Relaxed structures from a DFT study of the reaction SiHCl3(g) → SiHCl2* + Cl* (dissociative adsorption; SiHCl2 goes to the Ge atom and Cl to the B atom) at the two atoms of one dimer (bare Ge and bare B) on otherwise H-covered Ge(001)-2×1

They can include metastable forms and reference structures, such as a clean host or a free molecule. Learned potentials proposed many of the starting structures, and made any amorphous part.

A slab (BCl3Ge111H47Si, net moment 1 μB), relaxed in r2SCAN+rVV10 with the first 64 atoms held:
163
Lattice="16.001 0 0 0 16.001 0 0 0 27.5" pbc="T T F"
H 2 0.829 6
H 6 0.829 6
H 10.001 0.829 6
H 14.001 0.829 6
H 2 3.171 6
H 6 3.171 6
H 10.001 3.171 6
H 14.001 3.171 6
H 2 4.829 6
H 6 4.829 6
H 10.001 4.829 6
H 14.001 4.829 6
H 2 7.171 6
H 6 7.171 6
H 10.001 7.171 6
H 14.001 7.171 6
H 2 8.83 6
H 6 8.83 6
H 10.001 8.83 6
H 14.001 8.83 6
H 2 11.172 6
H 6 11.172 6
H 10.001 11.172 6
H 14.001 11.172 6
H 2 12.83 6
H 6 12.83 6
H 10.001 12.83 6
H 14.001 12.83 6
H 2 15.172 6
H 6 15.172 6
H 10.001 15.172 6
H 14.001 15.172 6
Ge 2 2 7
Ge 6 2 7
Ge 10.001 2 7
Ge 14.001 2 7
Ge 2 6 7
Ge 6 6 7
Ge 10.001 6 7
Ge 14.001 6 7
Ge 2 10.001 7
Ge 6 10.001 7
Ge 10.001 10.001 7
Ge 14.001 10.001 7
Ge 2 14.001 7
Ge 6 14.001 7
Ge 10.001 14.001 7
Ge 14.001 14.001 7
Ge 0 2 8.414
Ge 4 2 8.414
Ge 8.001 2 8.414
Ge 12.001 2 8.414
Ge 0 6 8.414
Ge 4 6 8.414
Ge 8.001 6 8.414
Ge 12.001 6 8.414
Ge 0 10.001 8.414
Ge 4 10.001 8.414
Ge 8.001 10.001 8.414
Ge 12.001 10.001 8.414
Ge 0 14.001 8.414
Ge 4 14.001 8.414
Ge 8.001 14.001 8.414
Ge 12.001 14.001 8.414
Ge 4.032 0 9.824
Ge 7.973 0 9.828
Ge 12.034 0 9.823
Ge 15.97 0 9.824
Ge 4.03 4.001 9.825
Ge 7.969 4.002 9.823
Ge 12.045 3.999 9.818
Ge 15.966 4.003 9.827
Ge 4.024 8 9.823
Ge 7.955 8.001 9.812
Ge 12.032 8 9.823
Ge 15.967 8.001 9.818
Ge 4.032 12 9.824
Ge 7.971 11.999 9.824
Ge 12.045 12.001 9.818
Ge 15.966 11.998 9.826
Ge 10.011 3.981 11.133
Ge 9.982 8 11.126
Ge 1.999 12.001 11.149
Ge 10.014 12.017 11.136
Ge 2 0.001 11.151
Ge 1.997 4.003 11.152
Ge 1.993 8.001 11.151
Ge 10.007 15.999 11.156
Ge 6.002 0 11.323
Ge 14 -0.001 11.325
Ge 6.001 4 11.325
Ge 13.999 4.015 11.335
Ge 5.993 8 11.317
Ge 14.006 8 11.318
Ge 6.003 12.001 11.324
Ge 14 11.987 11.335
Ge 2 2.002 12.514
Ge 10.007 1.999 12.514
Ge 1.987 6.002 12.517
Ge 9.998 6 12.484
Ge 1.992 10.002 12.513
Ge 10.005 9.997 12.491
Ge 2.001 14.001 12.513
Ge 10.01 13.998 12.518
Ge 6 2 12.788
Ge 14.004 2.006 12.782
Ge 5.987 6.007 12.785
Ge 13.976 6.021 12.802
Ge 5.989 9.995 12.783
Ge 13.976 9.981 12.8
Ge 6.002 14.001 12.788
Ge 14.002 13.995 12.784
Ge 0.118 2.003 14.074
Ge 3.88 2.002 14.076
Ge 8.123 1.997 14.073
Ge 11.889 2.033 14.075
Ge 0.105 6.008 14.081
Ge 3.872 6.001 14.072
Ge 8.11 5.992 14.064
Ge 11.86 6.161 14.109
Ge 11.868 9.837 14.12
Ge 0.108 9.999 14.072
Ge 3.874 10.002 14.07
Ge 8.111 10.012 14.065
Ge 0.119 14 14.073
Ge 3.881 14.001 14.075
Ge 8.125 14.001 14.074
Ge 11.889 13.96 14.083
B 11.104 8 14.679
Ge 9.071 8.003 15.068
Ge 0.751 0.001 15.333
Ge 3.246 0.001 15.335
Ge 8.764 -0.001 15.334
Ge 11.26 -0.001 15.332
Ge 0.745 4.005 15.337
Ge 3.241 4.002 15.336
Ge 8.756 4.003 15.326
Ge 11.247 4.078 15.311
Ge 0.762 8.007 15.337
Ge 3.251 8.003 15.33
Ge 11.247 11.916 15.324
Ge 0.748 11.998 15.333
Ge 3.243 12.001 15.334
Ge 8.756 11.996 15.331
H 0.215 -0.001 16.776
H 3.781 0.001 16.778
H 8.228 0 16.776
H 11.785 0.003 16.779
H 0.212 3.998 16.781
H 3.78 4.006 16.777
H 8.223 4.018 16.769
H 11.781 4.053 16.756
H 0.259 8.019 16.789
H 3.79 8.004 16.771
H 11.78 11.94 16.768
H 0.214 12.001 16.776
H 3.781 11.998 16.776
H 8.216 11.98 16.77
Cl 13.546 6.888 17.41
H 10.702 6.395 17.468
Si 11.713 7.092 18.271
Cl 11.246 9.067 18.381
Cl 11.763 6.295 20.136

A slab (BCl3Ge111H47Si), relaxed in r2SCAN+rVV10 with the first 64 atoms held:
163
Lattice="16.001 0 0 0 16.001 0 0 0 27.5" pbc="T T F"
H 2 0.829 6
H 6 0.829 6
H 10.001 0.829 6
H 14.001 0.829 6
H 2 3.171 6
H 6 3.171 6
H 10.001 3.171 6
H 14.001 3.171 6
H 2 4.829 6
H 6 4.829 6
H 10.001 4.829 6
H 14.001 4.829 6
H 2 7.171 6
H 6 7.171 6
H 10.001 7.171 6
H 14.001 7.171 6
H 2 8.83 6
H 6 8.83 6
H 10.001 8.83 6
H 14.001 8.83 6
H 2 11.172 6
H 6 11.172 6
H 10.001 11.172 6
H 14.001 11.172 6
H 2 12.83 6
H 6 12.83 6
H 10.001 12.83 6
H 14.001 12.83 6
H 2 15.172 6
H 6 15.172 6
H 10.001 15.172 6
H 14.001 15.172 6
Ge 2 2 7
Ge 6 2 7
Ge 10.001 2 7
Ge 14.001 2 7
Ge 2 6 7
Ge 6 6 7
Ge 10.001 6 7
Ge 14.001 6 7
Ge 2 10.001 7
Ge 6 10.001 7
Ge 10.001 10.001 7
Ge 14.001 10.001 7
Ge 2 14.001 7
Ge 6 14.001 7
Ge 10.001 14.001 7
Ge 14.001 14.001 7
Ge 0 2 8.414
Ge 4 2 8.414
Ge 8.001 2 8.414
Ge 12.001 2 8.414
Ge 0 6 8.414
Ge 4 6 8.414
Ge 8.001 6 8.414
Ge 12.001 6 8.414
Ge 0 10.001 8.414
Ge 4 10.001 8.414
Ge 8.001 10.001 8.414
Ge 12.001 10.001 8.414
Ge 0 14.001 8.414
Ge 4 14.001 8.414
Ge 8.001 14.001 8.414
Ge 12.001 14.001 8.414
Ge 4.033 0.001 9.824
Ge 7.974 -0.001 9.826
Ge 12.034 0.001 9.824
Ge 15.967 0 9.823
Ge 4.039 4.001 9.821
Ge 7.978 4.001 9.823
Ge 12.045 4 9.82
Ge 15.959 4.005 9.831
Ge 4.029 8.001 9.821
Ge 7.961 7.999 9.811
Ge 12.036 8.001 9.822
Ge 15.965 8 9.82
Ge 4.032 12 9.822
Ge 7.965 12.003 9.817
Ge 12.042 12.002 9.82
Ge 15.957 11.997 9.83
Ge 2.001 3.999 11.145
Ge 10.017 4.001 11.142
Ge 1.995 7.998 11.15
Ge 9.993 7.997 11.136
Ge 1.994 11.995 11.149
Ge 10.004 12.015 11.13
Ge 2 15.997 11.148
Ge 10.006 0.005 11.156
Ge 6.005 0.001 11.325
Ge 14 0 11.327
Ge 6.011 4.001 11.322
Ge 6 7.999 11.321
Ge 14.004 8 11.336
Ge 6.003 11.999 11.324
Ge 13.992 4.029 11.355
Ge 13.991 11.975 11.353
Ge 2.002 1.999 12.503
Ge 10.009 2.009 12.507
Ge 2.003 5.996 12.504
Ge 10.037 5.999 12.491
Ge 1.983 9.996 12.511
Ge 9.992 10.014 12.46
Ge 1.998 13.996 12.505
Ge 10.007 14 12.506
Ge 6.014 2.004 12.787
Ge 13.996 2.007 12.784
Ge 6.024 6.002 12.78
Ge 13.948 6.034 12.842
Ge 6.012 9.997 12.781
Ge 13.947 9.969 12.834
Ge 6.008 14 12.785
Ge 13.994 13.995 12.785
Ge 3.896 5.994 14.05
Ge 8.153 6.005 14.044
Ge 3.884 10 14.049
Ge 8.138 9.994 14.049
Ge 0.121 2 14.062
Ge 3.885 2 14.06
Ge 8.136 2.015 14.074
Ge 11.88 2.053 14.075
Ge 0.119 6.006 14.065
Ge 11.788 9.793 14.094
Ge 0.105 9.975 14.086
Ge 0.12 13.99 14.065
Ge 3.88 13.996 14.061
Ge 8.13 13.99 14.071
Ge 11.878 13.959 14.076
Ge 11.817 6.232 14.168
B 11.219 8.023 15.124
Ge 9.063 7.999 15.168
Ge 3.25 -0.001 15.318
Ge 8.763 0.001 15.316
Ge 11.264 0.006 15.311
Ge 0.757 4.003 15.32
Ge 3.254 4.002 15.319
Ge 8.777 4.023 15.326
Ge 11.274 4.097 15.326
Ge 0.801 7.983 15.338
Ge 3.286 7.995 15.305
Ge 11.261 11.901 15.297
Ge 0.749 11.987 15.326
Ge 3.247 11.993 15.317
Ge 8.766 11.984 15.319
Ge 0.753 15.997 15.318
H 8.199 4.026 16.749
H 3.848 7.998 16.734
H 8.199 11.98 16.747
H 11.797 11.969 16.736
H 3.793 0.001 16.757
H 11.796 0.005 16.754
H 0.218 3.996 16.759
H 3.805 4.003 16.754
H 11.802 3.968 16.761
H 0.347 7.946 16.798
H 0.216 12.001 16.768
H 3.8 11.993 16.752
H 0.216 15.998 16.759
H 8.224 15.997 16.756
Si 11.822 8.338 16.981
Cl 13.769 9.103 16.982
Cl 8.296 7.968 17.237
H 11.056 9.367 17.719
Cl 11.861 6.665 18.192

A slab (BCl3Ge111H47Si), relaxed in r2SCAN+rVV10 with the first 64 atoms held:
163
Lattice="16.001 0 0 0 16.001 0 0 0 27.5" pbc="T T F"
H 2 0.829 6
H 6 0.829 6
H 10.001 0.829 6
H 14.001 0.829 6
H 2 3.171 6
H 6 3.171 6
H 10.001 3.171 6
H 14.001 3.171 6
H 2 4.829 6
H 6 4.829 6
H 10.001 4.829 6
H 14.001 4.829 6
H 2 7.171 6
H 6 7.171 6
H 10.001 7.171 6
H 14.001 7.171 6
H 2 8.83 6
H 6 8.83 6
H 10.001 8.83 6
H 14.001 8.83 6
H 2 11.172 6
H 6 11.172 6
H 10.001 11.172 6
H 14.001 11.172 6
H 2 12.83 6
H 6 12.83 6
H 10.001 12.83 6
H 14.001 12.83 6
H 2 15.172 6
H 6 15.172 6
H 10.001 15.172 6
H 14.001 15.172 6
Ge 2 2 7
Ge 6 2 7
Ge 10.001 2 7
Ge 14.001 2 7
Ge 2 6 7
Ge 6 6 7
Ge 10.001 6 7
Ge 14.001 6 7
Ge 2 10.001 7
Ge 6 10.001 7
Ge 10.001 10.001 7
Ge 14.001 10.001 7
Ge 2 14.001 7
Ge 6 14.001 7
Ge 10.001 14.001 7
Ge 14.001 14.001 7
Ge 0 2 8.414
Ge 4 2 8.414
Ge 8.001 2 8.414
Ge 12.001 2 8.414
Ge 0 6 8.414
Ge 4 6 8.414
Ge 8.001 6 8.414
Ge 12.001 6 8.414
Ge 0 10.001 8.414
Ge 4 10.001 8.414
Ge 8.001 10.001 8.414
Ge 12.001 10.001 8.414
Ge 0 14.001 8.414
Ge 4 14.001 8.414
Ge 8.001 14.001 8.414
Ge 12.001 14.001 8.414
Ge 4.032 0 9.822
Ge 7.97 0 9.824
Ge 12.033 0 9.823
Ge 15.966 0 9.823
Ge 4.038 4.003 9.828
Ge 7.97 4.002 9.823
Ge 12.041 4 9.821
Ge 15.963 4.004 9.828
Ge 4.03 8 9.822
Ge 7.957 8.001 9.81
Ge 12.038 8 9.82
Ge 15.968 8 9.819
Ge 4.036 11.998 9.828
Ge 7.967 12.001 9.821
Ge 12.041 12.001 9.821
Ge 15.961 11.996 9.829
Ge 1.999 -0.001 11.15
Ge 10.009 3.995 11.142
Ge 9.99 7.998 11.127
Ge 10.006 12.005 11.14
Ge 10.003 -0.001 11.152
Ge 1.999 4.004 11.152
Ge 1.996 8 11.156
Ge 1.998 11.995 11.152
Ge 6 0.001 11.323
Ge 13.999 -0.001 11.327
Ge 6.01 4.012 11.338
Ge 13.995 4.021 11.346
Ge 5.999 8 11.325
Ge 14.006 8.001 11.333
Ge 6.008 11.991 11.337
Ge 13.994 11.977 11.347
Ge 1.999 2.001 12.509
Ge 10.004 2.002 12.508
Ge 1.993 6.001 12.517
Ge 10.011 6.001 12.48
Ge 1.993 9.999 12.518
Ge 10.01 10 12.475
Ge 1.997 13.999 12.509
Ge 10.002 13.998 12.507
Ge 6.005 2.002 12.787
Ge 13.994 2.005 12.785
Ge 6.027 6.019 12.807
Ge 13.958 6.024 12.824
Ge 6.025 9.983 12.805
Ge 13.957 9.976 12.826
Ge 6.004 14.001 12.787
Ge 13.992 13.994 12.785
Ge 0.117 2.004 14.069
Ge 3.879 2.003 14.069
Ge 8.127 2.008 14.07
Ge 11.877 2.042 14.076
Ge 0.106 6.012 14.081
Ge 3.886 6.004 14.067
Ge 8.168 6.031 14.079
Ge 11.817 6.209 14.112
Ge 11.815 9.792 14.109
Ge 0.106 9.984 14.083
Ge 3.885 9.996 14.069
Ge 8.168 9.967 14.075
Ge 0.115 13.994 14.069
Ge 3.878 13.998 14.069
Ge 8.125 13.99 14.071
Ge 11.874 13.957 14.076
B 11.323 8.001 15.142
Ge 9.157 8.002 15.236
Ge 3.245 -0.001 15.325
Ge 8.76 0 15.319
Ge 11.258 -0.001 15.316
Ge 0.747 4.007 15.329
Ge 3.245 4.005 15.327
Ge 8.766 4.016 15.316
Ge 11.258 4.094 15.304
Ge 3.258 7.999 15.331
Ge 11.255 11.905 15.301
Ge 0.745 11.991 15.331
Ge 3.244 11.996 15.328
Ge 8.763 11.981 15.315
Ge 0.749 15.999 15.324
Ge 0.768 7.998 15.35
H 8.205 4.012 16.746
H 8.201 11.98 16.744
H 11.757 12.003 16.748
H 3.788 0 16.764
H 8.219 -0.001 16.759
H 11.79 -0.001 16.759
H 0.208 3.994 16.768
H 3.793 4.001 16.763
H 11.755 3.997 16.753
H 0.26 7.993 16.794
H 3.82 8 16.761
H 0.207 12.002 16.77
H 3.793 12.003 16.764
H 0.208 15.998 16.763
Si 12.284 8.011 16.897
Cl 13.567 6.376 17.107
Cl 13.595 9.631 17.067
Cl 8.422 8.007 17.314
H 11.503 8.033 18.151

A slab (BCl3Ge111H47Si), relaxed in r2SCAN+rVV10 with the first 64 atoms held:
163
Lattice="16.001 0 0 0 16.001 0 0 0 27.5" pbc="T T F"
H 2 0.829 6
H 6 0.829 6
H 10.001 0.829 6
H 14.001 0.829 6
H 2 3.171 6
H 6 3.171 6
H 10.001 3.171 6
H 14.001 3.171 6
H 2 4.829 6
H 6 4.829 6
H 10.001 4.829 6
H 14.001 4.829 6
H 2 7.171 6
H 6 7.171 6
H 10.001 7.171 6
H 14.001 7.171 6
H 2 8.83 6
H 6 8.83 6
H 10.001 8.83 6
H 14.001 8.83 6
H 2 11.172 6
H 6 11.172 6
H 10.001 11.172 6
H 14.001 11.172 6
H 2 12.83 6
H 6 12.83 6
H 10.001 12.83 6
H 14.001 12.83 6
H 2 15.172 6
H 6 15.172 6
H 10.001 15.172 6
H 14.001 15.172 6
Ge 2 2 7
Ge 6 2 7
Ge 10.001 2 7
Ge 14.001 2 7
Ge 2 6 7
Ge 6 6 7
Ge 10.001 6 7
Ge 14.001 6 7
Ge 2 10.001 7
Ge 6 10.001 7
Ge 10.001 10.001 7
Ge 14.001 10.001 7
Ge 2 14.001 7
Ge 6 14.001 7
Ge 10.001 14.001 7
Ge 14.001 14.001 7
Ge 0 2 8.414
Ge 4 2 8.414
Ge 8.001 2 8.414
Ge 12.001 2 8.414
Ge 0 6 8.414
Ge 4 6 8.414
Ge 8.001 6 8.414
Ge 12.001 6 8.414
Ge 0 10.001 8.414
Ge 4 10.001 8.414
Ge 8.001 10.001 8.414
Ge 12.001 10.001 8.414
Ge 0 14.001 8.414
Ge 4 14.001 8.414
Ge 8.001 14.001 8.414
Ge 12.001 14.001 8.414
Ge 4.035 0 9.824
Ge 7.965 0 9.82
Ge 12.032 0 9.82
Ge 15.971 0 9.819
Ge 4.036 4.002 9.825
Ge 7.97 4.003 9.823
Ge 12.041 4 9.819
Ge 15.96 4.006 9.83
Ge 4.034 8.001 9.823
Ge 7.965 8.002 9.817
Ge 12.036 8 9.822
Ge 15.967 8 9.821
Ge 4.034 11.999 9.826
Ge 7.967 11.999 9.822
Ge 12.04 12 9.82
Ge 15.959 11.994 9.83
Ge 2.001 -0.001 11.148
Ge 9.997 0 11.142
Ge 10.01 3.998 11.141
Ge 9.997 8 11.145
Ge 10.008 12.002 11.14
Ge 1.998 4.004 11.15
Ge 1.998 8 11.152
Ge 1.997 11.996 11.151
Ge 6.003 0 11.329
Ge 14.004 -0.001 11.316
Ge 6.006 4.007 11.334
Ge 13.991 4.026 11.348
Ge 6.003 8.001 11.329
Ge 14.004 8 11.333
Ge 6.005 11.995 11.334
Ge 13.989 11.973 11.349
Ge 2 2.001 12.507
Ge 9.998 2 12.495
Ge 1.996 6.002 12.514
Ge 10.018 5.995 12.494
Ge 1.995 9.998 12.515
Ge 10.015 10.006 12.493
Ge 1.999 13.999 12.508
Ge 9.996 14.001 12.495
Ge 6.011 2.004 12.792
Ge 13.996 2.002 12.773
Ge 6.021 6.01 12.801
Ge 13.943 6.03 12.833
Ge 6.021 9.993 12.802
Ge 13.942 9.969 12.833
Ge 6.01 13.999 12.793
Ge 13.995 13.997 12.773
Ge 11.876 2.036 14.046
Ge 11.875 13.964 14.045
Ge 0.115 2.002 14.063
Ge 3.881 2.002 14.068
Ge 8.136 2.012 14.076
Ge 0.104 6.009 14.069
Ge 3.884 6.003 14.07
Ge 8.157 6.012 14.072
Ge 11.808 9.786 14.149
Ge 0.104 9.988 14.07
Ge 3.883 9.997 14.071
Ge 8.156 9.985 14.074
Ge 0.114 13.997 14.063
Ge 3.88 13.998 14.069
Ge 8.135 13.985 14.077
Ge 11.809 6.215 14.151
Ge 9.078 7.999 15.221
B 11.232 8 15.165
Ge 0.747 -0.001 15.321
Ge 3.244 0 15.325
Ge 8.771 -0.001 15.316
Ge 11.269 -0.001 15.296
Ge 0.745 4.005 15.322
Ge 3.243 4.003 15.327
Ge 8.785 4.015 15.332
Ge 11.283 4.069 15.303
Ge 0.762 7.999 15.339
Ge 3.257 8 15.336
Ge 11.282 11.929 15.302
Ge 0.743 11.993 15.323
Ge 3.241 11.997 15.328
Ge 8.785 11.984 15.334
H 11.816 0 16.733
H 11.84 3.897 16.719
H 11.846 12.106 16.715
H 3.785 0.001 16.764
H 0.2 3.995 16.76
H 3.787 4.001 16.765
H 8.219 4.007 16.759
H 0.227 7.997 16.778
H 3.809 8 16.77
H 0.199 12.002 16.761
H 3.785 12.002 16.765
H 8.22 11.989 16.762
H 0.203 15.999 16.758
H 8.235 15.999 16.757
H 13.55 8.032 16.902
Si 12.064 8.01 16.962
Cl 8.254 7.989 17.257
Cl 11.596 6.361 18.12
Cl 11.547 9.647 18.119
